Simulation summary

When trigonal RuNiCu in P3m1, trigonal is calculated with GGA-PBEsol (remark: doubtful: it includes the strain energy of another functional's geometry), the formation energy from the elements is 0.2 eV/atom.
When trigonal In2AlAs3 in P3m1, trigonal is calculated with GGA-PBE (remark: doubtful), the shear modulus (VRH average) is 27.22 GPa, the VRH Young's modulus is 69.16 GPa, the elastic tensor component C11 is 91.26 GPa, the elastic tensor component C12 is 36.31 GPa, the elastic tensor component C13 is 24.58 GPa and the elastic tensor component C33 is 98.74 GPa.